First-principles data

* KZn2Cl5 (space group P21/m): HSE06 computed smallest direct band-gap energy E_g,dir 5.72 eV, computed E_gap with SO coupling 5.71 eV